Simulation summary

DFT-PBEsol run on rock-salt ThGe, (100) face finished: electron work function = 3.96 eV
DFT (r2SCAN) run on Ge3N4 (P31c), (21-30) surface (remark: may be polar) finished: surface energy = 2.17 J m⁻²